With r2SCAN, we obtain for Mo at the Σ3 (112)[1-10] symmetric tilt grain boundary of bcc W (lowest-energy site, one solute atom per 0.74 nm²) a shortest Mo-W distance from the solute of 2.71 Å, a Bader charge of the Mo solute of 0.13 e and a Voronoi volume of the Mo solute of 16.2 Å³.